ordered LiBr0.5I0.5(110) (I-42d), 10.7 Å slab
functional: HSEsol
calculated band-gap energy: 5.49 eV

Cs2VF4 (I4/mmm), (100) surface, 8.5 Å film
functional: r²SCAN+D3(BJ)-ATM
remark: not the ground state
calculated band-gap energy: 0.97 eV

BaSi2 (P6/mmm)
functional: DFT-LDA
calculated band-gap energy: 0.00 eV
expt.: BaSi2 (orthorhombic, BaSi2 type, Pnma): band gap = 1.3 eV (300 K, indirect; one of two listed values)

AsPU(100) (P4/nmm), 3.8 Å slab
functional: HSE06 hybrid DFT
remark: doubtful: a missing or small moment may come from starting with too little spin, or none
calculated band-gap energy: 1.21 eV